1. single V adatom on the W(110) surface: r²SCAN+rVV10 (remark: functionals disagree on its spin) adatom–W bond length (shortest) at the lowest-barrier diffusion transition state 2.47 angstrom, vertical distance above the clean surface's outermost atom at the saddle of the minimum-barrier hop 1.99 angstrom, net atomic charge from Bader analysis at the saddle of the easiest hop 0.49 e, absolute Hirshfeld spin moment of the adatom at the saddle point of the easiest hop 2.47 μB